We ran r2SCAN meta-GGA on diffusion of H along the coincidence interface between Al(111) and Ti-terminated TiN(111) (13:12 lattice match, 16.1° rotation, strains of -1.7% and -1.7% in TiN) (remark: this method missed its lab check; an idealized interface) and found that its E_m(H_i) along [1̄01] is 0.47 eV and its E_m(H_i) along [12̄1] is 0.47 eV.
We ran DFT (PBEsol) on H diffusion along the coincidence interface of Mo(110) with Ru(0001) (matched at 15:16 surface cells, rotated by 24.7°, Ru strained by 3% and 0.9%) (remark: the same calculation in r2SCAN missed its lab check; an idealized interface) and found that its E_m(H_i) along [1̄11] is 0.55 eV and its E_m(H_i) along [11̄2] is 0.55 eV.
We ran RPBE on H diffusion along the coincidence interface of Ir(111) with TiN(001) (matched at 16:11 surface cells, rotated by 4.3°, TiN strained by 3.6% and 0.3%) (remark: the same calculation in r2SCAN missed its lab check; an idealized interface) and found that its E_m(H_i) along [1̄01] is 0.27 eV and its E_m(H_i) along [12̄1] is 0.27 eV.
When H diffusion along the coincidence interface of Mo(110) with Ti(0001) (matched at 15:14 surface cells, rotated by 0.4°, Ti strained by 1.4% and -0.6%) is calculated with RPBE (remark: the same calculation in r2SCAN missed its lab check; an idealized interface; the defect probably lies lower away from the interface; a lower structure of the clean boundary exists), the E_m(H_i) along [1̄11] is 0.42 eV and the E_m(H_i) along [11̄2] is 0.31 eV.